formula; symmetry; theory; volume [Å³/atom]
(CH3NH3)2AgInBr6; P-3; r2SCAN+rVV10; 15
TaCoRhCu; Pmmm; r²SCAN; 13
CdUO2(TeO3)2; C2/m; r2SCAN+rVV10; 15
TlCrI4; C2/c; r2SCAN+U+rVV10; 45
Sc5As3; Pnma; r²SCAN; 20
Hf3Fe2Si3; Cmcm; r²SCAN; 15
BaPt2Al2; I4/mmm; r²SCAN; 22
ScHf2Ir3; P4/mmm; r²SCAN; 17
NdSeCl; Pnma; r2SCAN+rVV10; 29
Ba2MnRuO6; C2/m; r2SCAN+U; 13
Ca5MnBr12; C2/m; r2SCAN+U+rVV10; 31
CsRbIrF6; P312; r²SCAN; 23